CrAs2Se6 (R3), +2.4% biaxial strain in the (0001) plane, other dimensions held / DFT (LDA) (remark: doubtful: the run may have ended in a false, metastable or unconverged electronic or spin state) / mean density of states in a window of roughly ±0.2 eV centred on EF: 1.165 states/eV per atom / maximum atom-resolved spin moment: 0.000 Bohr magnetons
In3AlP4 (R-3m) / DFT (r2SCAN) / average volume per atom: 19.6 Å³ per atom
Zn6SnS3Se4 (Cm) / DFT (LDA) / harmonic mean of the directional hole effective masses: 0.659 mₑ
AgC5N6H3 (P21/c, no. 14), -1.2% [001] uniaxial strain / hybrid DFT (HSE06) / theoretical E_gap: 2.73 eV
ZnAl2O4 spinel (Fd-3m), +1.5% shear strain between [001] and [110] / DFT (r2SCAN) (remark: doubtful) / harmonic mean of the directional hole effective masses: 0.985 mₑ
NaLaCa2Se4 (Cmmm, no. 65) / PET-OMAD-S (machine-learned potential) / Hill shear modulus: 22.19 GPa / Young's modulus (Voigt–Reuss–Hill average): 56.56 GPa / ν_VRH: 0.275 / polycrystalline longitudinal elastic wave velocity vl: 4.042 km s⁻¹ / transverse elastic wave velocity in the polycrystal: 2.252 km s⁻¹ / Debye characteristic temperature from elastic data: 250.5 K
C12H10Br2ZnN2O4 (P-1) / rVV10 / E_form: -0.46 eV per atom
C6F4I2 (P21/c, no. 14) / HSE06+D3 / minimum distance from F to its nearest neighbors: 1.336 Å / largest F–ligand distance in the first coordination shell: 1.338 Å
ordered Mg0.5Zn0.5Ga2O4 (Amm2, no. 38) / mBJ / electron band mass: 0.33 mₑ
LaBrClI (P-1, no. 2) / DFT (PBEsol) / lattice parameter along the a axis: 7.579 Å / unit cell dimension b: 8.070 Å / c lattice constant: 8.956 Å / density: 5.141 g/cm³ / mean nearest-neighbour distance: 3.032 Å
Au3Mo4O12 (Im-3, no. 204), +2% isotropic strain within the (001) plane / PET-OMat-S (machine-learned potential) / strain-induced change in total energy: 8.311 meV per atom / ⟨σ∥⟩ (tension positive): 5.291 GPa
germanium (P43212, no. 96) / hybrid DFT (HSE06) / theoretical E_gap: 0.98 eV
MoW4TaN6 (P-6m2, no. 187), +3% isotropic strain within the (11-20) plane / DFT (r2SCAN) (remark: doubtful) / strain-induced change in total energy: 41.32 meV per atom
ZnRh5Co4 (P4/mmm, no. 123), -1% [100] uniaxial strain / PET-OMat-S (machine-learned potential) / average volume per atom: 12.8 Å³ per atom
KAsHf2O6 (Amm2, no. 38), under 9 GPa pressure / DFT (PBEsol) / harmonic mean of the directional hole effective masses: 1.743 mₑ
SnCdCu4 (C2/m, no. 12) / DFT (r2SCAN) / mean density of states in a window of roughly ±0.2 eV centred on EF: 0.249 states/eV per atom
ordered Sn0.5Ge2Si0.5N4 (Pm, no. 6), shear strain of +5.4% between the [100] and [010] directions / DFT (r2SCAN) (remark: doubtful) / harmonic mean of the directional hole effective masses: 1.773 mₑ
Ni3Mn2 (I4/mmm, no. 139) / MACE-MPA-0 (machine-learned potential) (remark: not the ground state; doubtful: it relaxed to a cell whose proportions differ from the given one's by over 8%) / E_form: -0.04 eV per atom
ordered Hg0.5Zn0.5S0.25Te0.75 (Pmmm, no. 47) / hybrid DFT (HSE06) (remark: doubtful: it includes the strain energy of another functional's geometry) / E_form: -0.13 eV per atom
RbTlSc2Se4 (P-6m2) / DFT (r2SCAN) / compression modulus: 45 GPa
TaV3B4 (P-1) / SevenNet-l3i5 (machine-learned potential) / E_form: -0.80 eV per atom
TiGeSe (P4/nmm) / PET-OMAD-S (machine-learned potential) / compression modulus: 111 GPa
ZrPo (P63/mmc, no. 194), +1.5% [1-100] uniaxial strain / DFT (PBEsol) (remark: doubtful) / mean Fermi velocity ⟨vF⟩: 3.508 10⁵ m/s
CrW4Nb2Ta (R-3m, no. 166) / DFT (r2SCAN) / mean density of states in a window of roughly ±0.2 eV centred on EF: 0.520 states/eV per atom / Hill shear modulus: 99.43 GPa / Young's modulus (Voigt–Reuss–Hill average): 264.0 GPa / C11: 374.4 GPa / C12: 190.9 GPa / C13: 194.7 GPa